DFT results

Substitutional La on the Hf site next to substitutional W on the Hf site in m-hafnium oxide (charge 0, spin 1/2, about C1 symmetry) was studied in PBEsol on HSE06 geometries, where its sum of Hf atomic spin populations equals 0.06 electrons, its sum of La atomic spin populations equals 0.00 electrons, its sum of O atomic spin populations equals 0.27 electrons and its sum of W atomic spin populations equals 0.66 electrons.